bare Ru(0001) versus α-cristobalite SiO2(101) with 4.9 Si-H per nm², initial uptake of (1-ethyl-1,4-cyclohexadiene)(ethylbenzene)ruthenium with no inhibitor, precursor pressure of 10 Pa / transition-state theory on rev-vdW-DF2//r2SCAN+rVV10 (no better than guessing on published processes) (remark: this method missed its lab check on sticking probabilities; first steps on ideal surfaces, not a film's selectivity; the limits are for a further step that takes 1 s or no time; this approach missed its lab check on selectivity; uptake on H-terminated cristobalite is rough; uptake on Ru(0001) may be too high) / lower limit of log10 of the uptake rate on Ru(0001) over that on H-terminated cristobalite at 150 °C: 16.1 / upper limit of the common logarithm of the uptake rate on Ru(0001) relative to H-passivated cristobalite at 150 °C: 17.2